With PET-OMAD-S (machine-learned potential), we obtain for Mg₂S₃SeSn₂ in R3̄m, rhombohedral a ΔHf of -0.92 eV per atom.
With r²SCAN, we obtain for gold rhodium sulfide (AuRhS₂) in P6₃/mmc, hexagonal a ΔHf of -0.51 eV per atom.
With MS-B86bl, we obtain for hafnium indium nitride (Hf₁₀In₆N) in P3̄1m, trigonal (remark: doubtful: it includes the strain energy of another functional's geometry) a ΔHf of -0.37 eV per atom.
Calculations on Ga₂In₂SeTe₅ in P1, triclinic with PET-OMat-S (machine-learned potential) yield a ΔHf of -0.36 eV per atom.
Calculations on yttrium nickel silicide (Y₂Ni₅Si₂) in P4/mmm, tetragonal with r2SCAN+rVV10 yield a ΔHf of -0.58 eV per atom.
Calculations on Fe4Pt3Ag2 in C2/m with r²SCAN (remark: doubtful: it includes the strain energy of another functional's geometry) yield a ΔHf of -0.03 eV per atom.
Calculations on AuIO₂Sr₂ in R3̄m, rhombohedral with r²SCAN (remark: doubtful: two programs disagree under PBEsol) yield a ΔHf of -2.15 eV per atom.
Calculations on strontium calcium bismuth oxide (SrCaBi₄O₈) in Cm, monoclinic with rev-vdW-DF2 yield a ΔHf of -1.88 eV per atom.
With PBEsol, we obtain for Hf4Co in Ibam a ΔHf of -0.13 eV per atom.
With SOGGA, we obtain for manganese platinum silicide (MnPt₇Si₂) in I4/mmm, tetragonal (remark: doubtful: it includes the strain energy of another functional's geometry) a ΔHf of -0.58 eV per atom.
With HSE06, we obtain for FePdSe4 in P-1 (remark: doubtful: it includes the strain energy of another functional's geometry) a ΔHf of -0.18 eV per atom.
With SevenNet-0 (machine-learned potential), we obtain for cobalt germanide (CoGe₄) in P3₁21, trigonal a ΔHf of -0.08 eV per atom.
Calculations on indium gold antimonide (InAuSb) in F4̄3m, cubic with HSE06 yield a ΔHf of -0.07 eV per atom.
Calculations on bismuth tantalum telluride (BiTaTe₄) in C2/m, monoclinic with rev-vdW-DF2 yield a ΔHf of -0.16 eV per atom.
Calculations on Cs2CaCu2S4 in C2/m with HSE06 yield a ΔHf of -0.97 eV per atom.
Calculations on C₄Nb₂SiZr in P3m1, trigonal with MACE-MPA-0 (machine-learned potential) yield a ΔHf of -0.02 eV per atom.